## ordered Ga0.25Al0.75P [P-43m], substitutional sodium impurity at the aluminum site (Na_{Al}), chemically ordered alloy
hybrid DFT (HSE06) results
nearest-neighbour Na–P distance, charge state +1: 2.69 Å
displacement of Na from the lattice site in charge state +1: 0.16 Å
nearest-neighbour Na–P distance, charge state 0: 2.62 Å
displacement of Na from the lattice site in charge state 0: 0.25 Å
nearest-neighbour Na–P distance, charge state -1: 2.59 Å
displacement of Na from the lattice site in charge state -1: 0.19 Å